formula & case & functional & remark & ionization energy [eV] \\
\hline
InS & isolated sheet & PBEsol & - & 6.40 \\
YCl3 & sheet & LDA+U & - & 8.48 \\
ordered In$_{0.5}$Ga$_{0.5}$S & isolated sheet, uniaxially strained in-plane by -1.5%, normal to a shortest lattice vector & PBE+D3(BJ) & doubtful & 6.20 \\
ordered W$_{0.5}$Mo$_{0.5}$O$_3$ & isolated sheet, biaxially strained in plane by +2% & HSE06 & doubtful & 9.93 \\
WMoTe4 & sheet, +2.4% biaxial strain in its plane & LDA+SOC & - & 4.98 \\
Ge$_2$In$_2$S$_5$ & isolated sheet & PBEsol & - & 5.91 \\
SSn & isolated sheet, biaxially strained in plane by -0.75% & HSE03 & - & 4.63 \\
MoO$_3$ & isolated sheet, biaxially strained in plane by -1.5% & PBEsol & - & 8.38 \\
GaSbSeTe$_2$ & isolated sheet & PBE & doubtful & 4.72 \\
SnSb2S2Te2 & sheet, +1% biaxial strain in its plane & HSE06@PBE & doubtful: the k-points may have missed a band edge, or a crossing of bands & 5.36 \\
PtSe$_2$ & isolated sheet, uniaxially strained in-plane by +1%, normal to a shortest lattice vector & LAK & - & 6.00 \\
Ti3S5Se & sheet, on the lattice of Hf3S5Se & r2SCAN & - & 6.37 \\
GeSb2Te4 & sheet, +1% uniaxial strain along a shortest lattice vector & RPBE & - & 4.67 \\
MoS$_3$Se$_3$W$_2$ & isolated sheet & vdW-DF & doubtful & 5.47 \\
GeSb$_2$SeTe$_3$ & isolated sheet, uniaxial ε = +2% along the shortest lattice translation & r2SCAN+rVV10 & doubtful & 6.04 \\
SSeSn & isolated sheet, biaxially strained in plane by +3% & PBEsol & doubtful & 6.62 \\
Al$_4$Te$_2$SeS & sheet & PBEsol & doubtful & 5.02 \\
BiTeI & sheet, +2% biaxial strain in its plane & HSE03 & doubtful & 6.33 \\
Te$_2$W & isolated sheet, biaxially strained in plane by -1% & PBEsol & - & 4.73 \\
BiGe$_2$Sb$_3$Te$_8$ & isolated sheet, biaxially strained in plane by +1.5% & PBE0@PBE & doubtful & 5.16 \\
ordered Cd$_{0.5}$Hg$_{0.5}$Br$_2$ & isolated sheet, in-plane uniaxial ε = +3.2%, ⊥ shortest lattice translation, other dimensions kept constant & r2SCAN & - & 7.48 \\
ReVS4 & free-standing 2D crystal, +1% biaxial strain in its plane & PBEsol & - & 5.69 \\
Hf2SSe3 & sheet & PBEsol & - & 5.76 \\
AsSbSe$_2$Te & isolated sheet & LDA & doubtful & 5.37 \\